## solid Ir(C5H7O2)3, hypothetical molecular crystal, P21/c, primitive cell containing 4 f.u., structure prototype: the Cr analog
PBE0-D4//rev-vdW-DF2 results
remark: the same calculation in rev-vdW-DF2 missed its lab check on differences between like compounds
electronic sublimation energy (no vibrational corrections): 135.5 kJ mol⁻¹
solid-to-gas enthalpy change at 298 K: 128.6 kJ mol⁻¹
D4 dispersion correction to the static sublimation energy: 142.3 kJ mol⁻¹

## sublimation Ga2(dmae)2(Me)4(s) → Ga2(dmae)2(Me)4(g), molecular crystal, space group Pna21, hypothetical packing copied from the In analogue
PBE0-D4//rev-vdW-DF2 results
remark: the same calculation in rev-vdW-DF2 missed its lab check on differences between like compounds
electronic sublimation energy (no vibrational corrections): 105.9 kJ mol⁻¹
solid-to-gas enthalpy change at 298 K: 101.4 kJ mol⁻¹
D4 dispersion correction to the static sublimation energy: 113.4 kJ mol⁻¹

## solid Ti(C5Me5)(C6H13N2)(Me)2 (C6H13N2 has SMILES CCN=C(C)[N-]CC), molecular crystal, space group P212121, 4 formula units per primitive cell, hypothetical packing copied from the Hf analogue
rev-vdW-DF2 results
remark: this method missed its lab check on differences between like compounds; this functional's sublimation energies depend on the pseudopotentials
electronic sublimation energy (no vibrational corrections): 118.3 kJ mol⁻¹
heat of sublimation at 298 K (approximated as static energy − 2RT): 113.3 kJ mol⁻¹
negative of the intermolecular lattice energy: 124.1 kJ mol⁻¹
negative of the intramolecular strain energy in the crystal: -5.9 kJ mol⁻¹

## solid Ti(C5H5)(C3H3N2)Cl2 (C3H3N2 has SMILES c1cn[n-]c1), molecular crystal of Pbca symmetry, primitive cell containing 8 formula units
PBE0-D4//rev-vdW-DF2 results
remark: the same calculation in rev-vdW-DF2 missed its lab check on differences between like compounds
electronic sublimation energy (no vibrational corrections): 101.2 kJ mol⁻¹
heat of sublimation at 298 K (approximated as static energy − 2RT): 96.2 kJ mol⁻¹
D4 dispersion correction to the static sublimation energy: 92.9 kJ mol⁻¹

## solid Ti(C5Me5)2(OtBu), molecular solid crystallizing in P21/c, primitive cell containing 4 formula units
r2SCAN+rVV10//rev-vdW-DF2 results
remark: the same calculation in rev-vdW-DF2 missed its lab check on differences between like compounds
electronic sublimation energy (no vibrational corrections): 130.3 kJ mol⁻¹
heat of sublimation at 298 K (approximated as static energy − 2RT): 125.3 kJ mol⁻¹

## solid Al(OtBu)3(C2H7N) (C2H7N has SMILES CNC), molecular crystal, P21/c, Z = 4 per primitive cell, hypothetical packing taken from the Ga analogue, ordered model of a disordered structure
r2SCAN+rVV10//rev-vdW-DF2 results
remark: the same calculation in rev-vdW-DF2 missed its lab check on differences between like compounds
electronic sublimation energy (no vibrational corrections): 121.3 kJ mol⁻¹
heat of sublimation at 298 K (approximated as static energy − 2RT): 116.3 kJ mol⁻¹

## sublimation reaction 1/2 Mo2Cl10(s) = MoCl5(g), molecular solid crystallizing in Pnma with 4 formula units in the primitive cell
r2SCAN-D4//rev-vdW-DF2 results
remark: the same calculation in rev-vdW-DF2 missed its lab check on differences between like compounds; the crystal's electronic state is unsure
electronic sublimation energy (no vibrational corrections): 83.0 kJ mol⁻¹
solid-to-gas enthalpy change at 298 K: 78.2 kJ mol⁻¹

## solid Mo(C2HF2N)(CO)5 (C2HF2N has SMILES [C-]#[N+]C(F)F), hypothetical molecular crystal, P-1, primitive cell containing 2 f.u., structure prototype: the Cr analog
rev-vdW-DF2 results
remark: this method missed its lab check on differences between like compounds; this functional's sublimation energies depend on the pseudopotentials
electronic sublimation energy (no vibrational corrections): 89.9 kJ mol⁻¹
solid-to-gas enthalpy change at 298 K: 84.1 kJ mol⁻¹
negative of the intermolecular lattice energy: 91.3 kJ mol⁻¹
negative of the intramolecular strain energy in the crystal: -1.3 kJ mol⁻¹

## solid Ir(C5Me5)(allyl)(C2F5) (C2F5 has SMILES F[C-](F)C(F)(F)F), molecular solid crystallizing in P-1, primitive cell containing 4 formula units
rev-vdW-DF2 results
remark: this method missed its lab check on differences between like compounds; this functional's sublimation energies depend on the pseudopotentials
electronic sublimation energy (no vibrational corrections): 121.0 kJ mol⁻¹
heat of sublimation at 298 K (approximated as static energy − 2RT): 116.0 kJ mol⁻¹
negative of the intermolecular lattice energy: 124.5 kJ mol⁻¹
negative of the intramolecular strain energy in the crystal: -3.6 kJ mol⁻¹

## solid Zn(hfac)2, molecular crystal, space group C2/c, 4 formula units per primitive cell, an ordered model of a disordered crystal
rev-vdW-DF2 results
remark: this method missed its lab check on differences between like compounds; this functional's sublimation energies depend on the pseudopotentials
electronic sublimation energy (no vibrational corrections): 109.7 kJ mol⁻¹
solid-to-gas enthalpy change at 298 K: 104.0 kJ mol⁻¹
negative of the intermolecular lattice energy: 116.4 kJ mol⁻¹
negative of the intramolecular strain energy in the crystal: -6.7 kJ mol⁻¹

## the sublimation 1/2 In2(dmae)2(Me)4(s) → InC6H16NO(g), molecular crystal, space group Pccn, 4 formula units per primitive cell
rev-vdW-DF2 results
remark: this method missed its lab check on differences between like compounds; this functional's sublimation energies depend on the pseudopotentials
electronic sublimation energy (no vibrational corrections): 129.0 kJ mol⁻¹
heat of sublimation at 298 K (approximated as static energy − 2RT): 124.1 kJ mol⁻¹

## the sublimation 1/2 Cu2(C14H25N2O)2(s) → CuC14H25N2O(g) (C14H25N2O has SMILES COC(=NC1CCCCC1)[N-]C1CCCCC1), molecular crystal, space group P21/c, 2 formula units per primitive cell
PBE0-D4//rev-vdW-DF2 results
remark: the same calculation in rev-vdW-DF2 missed its lab check on differences between like compounds
electronic sublimation energy (no vibrational corrections): 318.7 kJ mol⁻¹
solid-to-gas enthalpy change at 298 K: 312.8 kJ mol⁻¹

## solid Hf(C6H10NO)2(NEt2)2 (C6H10NO has SMILES CN=C(C)C=C(C)[O-]), hypothetical molecular crystal, C2/c, primitive cell containing 2 f.u., structure prototype: the Zr analog
r2SCAN-D4//rev-vdW-DF2 results
remark: the same calculation in rev-vdW-DF2 missed its lab check on differences between like compounds
electronic sublimation energy (no vibrational corrections): 119.8 kJ mol⁻¹
heat of sublimation at 298 K (approximated as static energy − 2RT): 114.8 kJ mol⁻¹
D4 dispersion correction to the static sublimation energy: 82.4 kJ mol⁻¹

## solid Ru(C5H4F)2 (C5H4F has SMILES Fc1cc[cH-]c1), molecular crystal, space group P21/c, 4 formula units per primitive cell, hypothetical packing copied from the Fe analogue
PBE0-D4//rev-vdW-DF2 results
remark: the same calculation in rev-vdW-DF2 missed its lab check on differences between like compounds
electronic sublimation energy (no vibrational corrections): 85.2 kJ mol⁻¹
solid-to-gas enthalpy change at 298 K: 79.4 kJ mol⁻¹
D4 dispersion correction to the static sublimation energy: 87.3 kJ mol⁻¹

## sublimation 1/2 Zn2(C9H18NO)2(Et)2(s) → ZnC11H23NO(g) (C9H18NO has SMILES CC1(C)CCCC(C)(C)N1[O-]), molecular solid crystallizing in C2/c, primitive cell containing 2 formula units
rev-vdW-DF2 results
remark: this method missed its lab check on differences between like compounds; this functional's sublimation energies depend on the pseudopotentials
electronic sublimation energy (no vibrational corrections): 125.8 kJ mol⁻¹
heat of sublimation at 298 K (approximated as static energy − 2RT): 120.9 kJ mol⁻¹

## sublimation Al2(C7H17N2)2H4(s) → Al2(C7H17N2)2H4(g) (C7H17N2 has SMILES CN(C)CC(C)(C)C[NH-]), hypothetical molecular crystal, P21/c, primitive cell containing 2 f.u., structure prototype: the Ga analog
rev-vdW-DF2 results
remark: this method missed its lab check on differences between like compounds; this functional's sublimation energies depend on the pseudopotentials
electronic sublimation energy (no vibrational corrections): 106.5 kJ mol⁻¹
heat of sublimation at 298 K (approximated as static energy − 2RT): 101.5 kJ mol⁻¹
negative of the intermolecular lattice energy: 149.9 kJ mol⁻¹
negative of the intramolecular strain energy in the crystal: -43.5 kJ mol⁻¹